rhombohedral yttrium oxide fluoride, vanadium substitutional on yttrium by HSE06 (remark: this method missed its lab check on levels) → free-to-bound emission linewidth at 300 K (electron capture in charge state +1) 0.89 eV
Ge4Se3S (P-1), Sn on Se's site, an ordered alloy, on the 2i site with 3 Ge neighbours at a mean 2.57 Å by DD-RSH-CAM (remark: a charge may not be stable; a lower state may be missing) → free-to-bound emission linewidth at 300 K (hole capture in charge state -1) 0.24 eV
Al7BN8 (Cm, monoclinic), chromium substitutional on boron, alloy with ordered site occupancies by HSE06 (remark: this method missed its lab check on levels) → free-to-bound emission linewidth at 300 K (hole capture in charge state -1) 0.63 eV
sphalerite (zinc monosulfide), tin substitutional on sulfur by DD-RSH-CAM → free-to-bound emission linewidth at 300 K (hole capture in charge state 0) 0.39 eV